Calculated properties

Compound & System & Theory & Remark & Result \\
\hline
4H-SiC & nearest-neighbor F$_\text{C}$–N$_\text{i}$ pair, 4H polytype, charge +1, spin 1/2, on the hexagonal site of C, about Cs symmetry, nucleus: Si with 4 C at 1.88 Å, 4.26 Å from the atom with the most spin & DD-PBE0 on HSE06 geometries & a lower, rearranged state exists; the isotropic part lacks core polarization & ²⁹Si isotropic hyperfine coupling constant -12.0 MHz; silicon-29 dipolar hyperfine coupling constant (A∥ − A$_{iso}$)/2 -4.16 MHz \\
P at the (11-21)[1-100] symmetric tilt grain boundary in hcp Ru & substituting for Ru, 4.77 solute atoms per nm² & PBEsol + Landauer transport & the same calculation in r2SCAN missed its lab check on pure metals' clean boundaries; the solute changed the boundary's structure; may not be converged & solute contribution to the specific grain boundary resistance 0.41 fΩ m²; specific resistance (resistance × area) 0.808 fΩ m²; mean reflection coefficient for electrons 55.8 %; Landauer conductance per unit area 0.6911 ×10¹⁵ S/m² \\
GaN & Li$_\text{Ga}$, overall spin moment 3 μB when the defect charge is +1, 2 μB when it is 0 & DFT-r2SCAN & the same atoms are lower as another defect; the spin is unsure; one charge would lose its carrier to a band; from an extrapolated curve; such values missed their lab check & energy released on relaxing charge state +1 from the equilibrium geometry of charge state 0 to its own 0.19 eV; Huang–Rhys S of the final charge state +1 after a vertical transition at the geometry of charge state 0 3.3 \\
In-Ga-Zn oxide (amorphous, 1:3:2 metal atomic ratio) & In atom (neighbours O at 2.04, 2.11, 2.11, 2.18 and 2.20 Å; nearest metal Zn at 2.97 Å; 4.32 Å from the defect) at an O vacancy (charge +1; the missing O was bonded to 1 In, 1 Ga and 2 Zn; nearest metals Ga at 1.6 Å, Zn at 1.9 Å, Zn at 2.3 Å, In at 2.7 Å and Ga at 3.5 Å) & DFT-r2SCAN & not checked against measurements; a learned potential made the glass; this method's Ga and In couplings were 30 to 70% too small in two measured radicals; the isotropic part lacks core polarization; this form is never the stable one in HSE06 & a$_{iso}$(¹¹⁵In) 66.1 MHz; ¹¹⁵In A-tensor principal value (smallest by absolute value) 62.7 MHz; ¹¹⁵In hyperfine interaction along the principal axis of second-strongest coupling 63.7 MHz; largest-magnitude principal value of the ¹¹⁵In hyperfine tensor 72.0 MHz \\